Calculated properties

Calculations on Sr2YTe3 [C2/m] with r²SCAN+rVV10 yield a ΔE_f of -1.8 eV atom⁻¹.
Calculations on Cd2ClF3 [Cmcm] with r2SCAN yield a ΔE_f of -2.2 eV atom⁻¹.
Calculations on La3Cu2Ga4 intermetallic [Cm] with r2SCAN yield a ΔE_f of -0.6 eV atom⁻¹.
Calculations on La4SnS3 (lanthanum tin sulfide) [I4/mmm] with r²SCAN+rVV10 yield a ΔE_f of -2.0 eV atom⁻¹.
Calculations on CaPdPtGa2 intermetallic [P4/nmm] with r2SCAN yield a ΔE_f of -0.9 eV atom⁻¹.
Calculations on NaAgPdSe2 (sodium silver palladium selenide) [Cmc21] with r2SCAN yield a ΔE_f of -0.6 eV atom⁻¹.
With r2SCAN, we obtain for Ta10Ba10O21N9 [Pmmm] a ΔE_f of -2.7 eV atom⁻¹.
Calculations on Y3Fe2Ga3O12 (yttrium iron gallium oxide) [Ia-3d] with r²SCAN+U yield a ΔE_f of -2.8 eV atom⁻¹.